Antisite zirconium on the magnesium sublattice (ZrMg) in magnesium zirconium nitride MgZrN<sub>2</sub> in R-3m was studied in HSE06 hybrid DFT, where its E(+2/+1) - E<sub>VBM</sub> equals 2.03 eV, its E<sub>CBM</sub> - E(+2/+1) equals 0.01 eV, its E(+1/0) - E<sub>VBM</sub> equals 2.04 eV and its E<sub>CBM</sub> - E(+1/0) equals 0.00 eV.
Br on Se's site in Nb2Pd3Se8 in Pbam (site 4h at 0.07 0.38 0.5) was studied in HSE06 hybrid DFT (remark: further charges may be stable), where its E(+1/0) - E<sub>VBM</sub> equals 0.86 eV and its E<sub>CBM</sub> - E(+1/0) equals 0.14 eV.
An aluminum monovacancy (VAl) in gallium aluminum oxide GaAlO<sub>3</sub> in R32 was studied in r2SCAN with HSE06 band edges, where its unpaired electron count at charge -2 equals 1 and its unpaired electron count at charge -3 equals 0.00.
Tb on Ag's site in AgAl3As2Te2 in P-4m2 was studied in r2SCAN+rVV10 with HSE06 band edges (remark: further charges may be stable; 4f levels left out), where its E(+2/+1) - E<sub>VBM</sub> equals 0.93 eV and its E<sub>CBM</sub> - E(+2/+1) equals 0.60 eV.
Within r2SCAN with HSE06 band edges, antisite arsenic on the gallium sublattice (AsGa) in luzonite Ga<sub>3</sub>AlAs<sub>4</sub> (remark: further charges may be stable) is found to have an E(+2/+1) - E<sub>VBM</sub> of 0.43 eV, an E<sub>CBM</sub> - E(+2/+1) of 1.23 eV, an E(+1/0) - E<sub>VBM</sub> of 0.87 eV and an E<sub>CBM</sub> - E(+1/0) of 0.79 eV.
The (001) surface of Ba3InGaSn2 in Imm2 (ending in Ba over Sn and Ga) was studied in r2SCAN meta-GGA, where its work function equals 1.9 eV.
Within r2SCAN with HSE06 band edges, antisite gallium on the zinc sublattice (GaZn) in defect chalcopyrite zinc thiogallate (in the growth that favours it most) is found to have an E<sub>form</sub> (E<sub>F</sub> at midgap) of -0.17 eV.
Within r2SCAN with HSE06 band edges, S on N's site in BN in F-43m (remark: further charges may be stable) is found to have an E(+1/0) - E<sub>VBM</sub> of 5.69 eV and an E<sub>CBM</sub> - E(+1/0) of 0.11 eV. In experiments on BN (cubic, F-43m), the defect level below the conduction band is 0.32 eV (single crystal, for S, donor, activation energy).
Within r2SCAN meta-GGA, a neutral carbon monovacancy (VC) in MAX-phase Ti<sub>2</sub>GaC (C-rich) is found to have an E<sub>f</sub> of 3.4 eV.
Within HSE06 hybrid DFT, gallium dibromide (001) in Pnna (outermost layer 2 Br, subsurface GaBr<sub>2</sub>, from the bulk band edges) is found to have an E<sub>vac</sub> − E<sub>CBM</sub> of 3.5 eV.
Within r2SCAN meta-GGA, the (001) surface of AgTi4(PO4)6 in P-1 (ending in Ti (out of TiO2) over 2 O (out of TiO2) and O) is found to have a specific surface energy of 0.8 J/m^2.
Within r2SCAN with HSE06 band edges, a chlorine dopant on a sulfur site (ClS) in Zn<sub>3</sub>P<sub>2</sub>S<sub>8</sub> in P-4n2 (site 8i at 0.03 0.24 0.37, in the growth that favours it most) (remark: further charges may be stable) is found to have a ΔE<sub>f</sub>(q = +1) with the Fermi energy at the VBM of -0.25 eV, a ΔE<sub>f</sub>(q = 0) with the Fermi energy at the VBM of 1.50 eV and a ΔE<sub>f</sub>(q = -1) with the Fermi energy at the VBM of 3.21 eV.